crystal & space group & functional & electronic permittivity by r2SCAN \\
\hline
Li$_{3}$VS$_{4}$ & #215 & DFT-r2SCAN & 3.06 \\
InSiTe$_{3}$ & #162 & DFT-r2SCAN & 11.01 \\